underdense amorphous InGaZnO4 of density 5.53 g/cm³, O atom (bonded to 2 Ga and 1 Zn; 3.16 Å from the defect) at an O vacancy (charge +2; the missing O was bonded to 1 In, 1 Ga and 2 Zn; nearest metals Ga at 2.4 Å, In at 2.5 Å, Zn at 2.5 Å, Zn at 2.8 Å and Ga at 3.2 Å) by DFT (r2SCAN) (remark: not checked against measurements; a learned potential made the glass; without the cell's charged background, about 0.2 eV higher per unit of positive charge; with the core hole its sign may differ) => initial-state O 1s binding-energy shift (relative to its element's mean in the defect-free film) 0.76 eV, initial-state O 1s binding-energy shift (relative to the same atom without the defect) 0.66 eV